Computed values

Crystal & Functional & Remark & Bond dissociation energy at 0 K [eV] \\
\hline
gas-phase dissociation GeF4(NMe3) → GeF4 + NMe3 & PBE0-D3(BJ)//ωB97X-D3(BJ) & not checked against measurements & 0.93 \\
the gas-phase dissociation SiMe2(tBu) → SiMe(tBu) + CH3 & CCSD(T)//ωB97X-D3(BJ) & not checked against measurements & 2.70 \\
gas-phase dissociation GeMe3(NHtBu) → GeMe3 + NHtBu & r2SCAN-D4//ωB97X-D3(BJ) & not checked against measurements & 3.24 \\
the gas-phase dissociation IrCp(PMe3) → IrCp + PMe3 & r2SCAN-D4//ωB97X-D3(BJ) & not checked against measurements & 3.06 \\